crystal & space group & method & formation energy from the elements [eV atom⁻¹] & measured \\
\hline
α-iodic acid (hydrogen iodate) & - & HSE06+D3 & -0.4 & formation enthalpy -230.1 kJ/mol (single crystal, 298 K) \\
HfSiTe$_4$ & No. 36 & r2SCAN+rVV10 & -0.5 & - \\
Li2PNS2 & Cmc21 & DFT-r2SCAN & -1.0 & - \\
trigonal Mg2GePCl5 & #156 & r2SCAN+rVV10 & -1.6 & - \\
GeNH & No. 215 & r2SCAN+D4 & 0.0 & - \\
BaHgS$_2$ & No. 36 & vdW-DF-cx & -1.2 & - \\
MgNiGa2 & Cmcm & DFT-r2SCAN & -0.3 & - \\
CaLaBi & I4/mmm & r2SCAN+rVV10 & -0.9 & - \\
YbRu$_2$P$_2$ & No. 139 & DFT-r2SCAN & -1.1 & - \\
Pb$_2$DyTaO$_6$ & No. 146 & DFT-PBEsol & -2.4 & - \\
Cd$_3$ZnGe$_4$O$_{12}$ & No. 146 & DFT-r2SCAN & -1.7 & - \\
BaNiSb & No. 187 & DFT-r2SCAN & -0.7 & - \\